Calculated properties

compound & symmetry & case & method & remark & result \\
\hline
orthorhombic KCuScTe3 & No. 63 & - & r²SCAN & - & crystal density 4.90 g/cm^3; signed distance to the hull of all other phases (positive above) 22 meV per atom; cohesive energy 3.60 eV/atom; density of states at the Fermi level 0.45 per eV per atom \\
triclinic K3BiO4 & No. 2 & - & r²SCAN & - & B0 38 GPa \\
monoclinic LuWO4 & No. 13 & - & r2SCAN+U & - & shear modulus μ 76 GPa; E 199 GPa \\
β-manganese pyrovanadate & - & - & r2SCAN+U & - & shear modulus μ 34 GPa; E 92 GPa \\
orthorhombic RbLaF4 & No. 62 & - & r²SCAN & - & B0 59 GPa \\
MgNiGe2O6 & C2/c & - & r2SCAN+U & without scattering by spins & r2SCAN+U phonon thermal conductivity in the a direction at 300 K from Boltzmann transport theory 11.45 W/(m K); r2SCAN+U phonon thermal conductivity in the b direction at 300 K from the Boltzmann transport equation 10.79 W/(m K); c-axis lattice thermal conductivity at 300 K from the Boltzmann transport equation with r2SCAN+U 17.69 W/(m K); lattice thermal conductivity along the most conductive direction at 300 K (BTE, r2SCAN+U) 19.32 W/(m K); average lattice thermal conductivity of the isotopically pure crystal at 300 K (BTE, r2SCAN+U) 13.97 W/(m K) \\
Magnéli phase tetravanadium heptoxide & - & - & Boltzmann equation in the hybrid HSE06 & without scattering by spins & ratio of the largest to the smallest principal lattice thermal conductivity at 300 K calculated with the HSE06 hybrid functional 1.34; smallest principal value of the lattice thermal conductivity tensor at 300 K (HSE06) 10.34 W/(m K); HSE06-BTE ⟨κl⟩ at 300 K 12.06 W/(m K) \\
tetragonal Ni2PdSe2(1 0 0) & No. 139 & - & r²SCAN & - & work function Φ 5.28 eV \\
monoclinic V3Ni7 & No. 12 & - & r²SCAN & - & B0 232 GPa \\
lanthanum zirconate pyrochlore & - & - & r²SCAN & - & theoretical min. direct gap 4.56 eV \\
orthorhombic Mo2BeB & No. 38 & - & r²SCAN & - & B0 279 GPa \\
rhombohedral Al2CS & No. 166 & temperature: 300 & Boltzmann equation in r2SCAN+rVV10 & - & directionally averaged lattice contribution to the thermal conductivity at 300 K (DFT, r2SCAN) 67.68 W/(m K); minimum over directions of the lattice thermal conductivity κl at 300 K from r2SCAN Boltzmann transport 4.53 W/(m K); lattice thermal conductivity anisotropy ratio κ_max/κ_min at 300 K (BTE, r2SCAN) 21.90; mean fractional phonon linewidth at T = 300 K from r²SCAN Boltzmann transport calculations 0.49 %; off-diagonal share of the lattice thermal conductivity at 300 K from r2SCAN Boltzmann transport 0.11 % \\